First-principles data

crystal & symmetry & theory & V/N [Å³ per atom] \\
\hline
KLiThTe$_{3}$ & Cmcm & r2SCAN+rVV10 & 34.0 \\
Y2Rh4GaSi3 & P-4m2 & r2SCAN meta-GGA & 16.6 \\